SnHfSiGeO7 (#1); DFT (PBEsol); volume 13.1 Å³ per atom
TiPt2Se4Te2 (#164), uniaxial strain ε = -1% along [11-20]; r2SCAN+D3(BJ); volume 22.9 Å³ per atom